Calculated properties

At the MACE-MPA-0 (machine-learned potential) level, TaNbSe5 (Cm, #8) (remark: doubtful: it relaxed to a cell whose proportions differ from the given one's by over 8%) shows an E_f of -0.45 eV atom⁻¹. At the DFT-PBEsol level, SnSi2O6 (C222, #21) shows an E_f of -2.31 eV atom⁻¹.